Computed values

the Au_3 cluster on a 1T-SnS2 monolayer (lowest-energy non-flat-lying structure) was studied in r2SCAN+rVV10, where its smallest Au-Au separation within the cluster equals 2.56 Å, its distance to the nearest surface S atom equals 2.32 Å, its overall charge state of the cluster from Bader charge analysis equals 0.28 e, its Σm_Hirshfeld over the cluster atoms (spin only) equals 0.0 μ_B and its E_adh, frozen free-cluster reference (positive = bound) equals 3.13 eV.